Computed values

## Co3Pt2Ni3 (P-4m2), +1.6% biaxial strain in the (001) plane
LDA results
strain normal to the (001) plane: -1.858 %

## rutile GeO<sub>2</sub>, (001) in-plane biaxial strain of +1.5%
GGA-PBE results
strain normal to the (001) plane: -0.848 %

## Ruddlesden-Popper O<sub>4</sub>Sr<sub>2</sub>Zr, (001) in-plane biaxial strain of -4.5%
r²SCAN results
strain normal to the (001) plane: 2.977 %

## NiCu2Zn (P4/mmm), +2% biaxial strain in the (001) plane
GGA-PBEsol results
strain normal to the (001) plane: -2.497 %

## CaCu<sub>2</sub>O<sub>4</sub> (I4<sub>1</sub>/a), (001) in-plane biaxial strain of -1.5%
r²SCAN results
strain normal to the (001) plane: 0.776 %

## romarchite (OSn), (001) in-plane biaxial strain of +1.6%
PBE+D3(BJ) results
strain normal to the (001) plane: -1.130 %

## Ir<sub>2</sub>Pd (I4/mmm), (001) in-plane biaxial strain of -0.8%
GGA-PBEsol results
strain normal to the (001) plane: 0.847 %

## GaInMn<sub>6</sub>N<sub>2</sub> (P4/mmm), (001) in-plane biaxial strain of -1.5%
GGA-PBEsol results
strain normal to the (001) plane: 1.298 %

## Mn<sub>3</sub>Ni<sub>8</sub>Pt (P4/mmm), (001) in-plane biaxial strain of +3.6%
GGA-PBE results
strain normal to the (001) plane: -4.217 %

## NbO<sub>10</sub>Ta<sub>3</sub> (Amm2), (001) in-plane biaxial strain of -2.4%
GGA-PBEsol results
strain normal to the (001) plane: 1.699 %

## GeSiSn<sub>2</sub> (P-4m2), (001) in-plane biaxial strain of +0.5%
GGA-PBEsol results
strain normal to the (001) plane: -0.500 %

## GeMoSi (I4mm), (001) in-plane biaxial strain of +1.6%
GGA-PBEsol results
strain normal to the (001) plane: -0.624 %

## Co<sub>2</sub>Ni<sub>3</sub>Si<sub>10</sub> (I4/mmm), (001) in-plane biaxial strain of -2.25%
GGA-PBEsol results
strain normal to the (001) plane: 2.616 %

## La<sub>2</sub>O<sub>2</sub>Te (I4/mmm), (001) in-plane biaxial strain of -1%
GGA-PBE results
strain normal to the (001) plane: 0.751 %

## TaWRu3Co3 (P4mm), -1.5% biaxial strain in the (001) plane
r²SCAN results
strain normal to the (001) plane: 1.589 %

## CGa<sub>3</sub>Ni<sub>9</sub> (P4/mmm), (001) in-plane biaxial strain of -1.5%
GGA-PBE results
strain normal to the (001) plane: 1.979 %